DFT results

Formula	Theory	Net Bader charge on the adsorbate [e]	Work function change on adsorption (one adsorbate per 1.07 nm²) [eV]	Highest harmonic wavenumber of the adsorbate [cm-1]
cyclo[CCCHCHCH] adsorbed on Al-terminated RuAl(100)	rev-vdW-DF2	-2.22	0.27	3098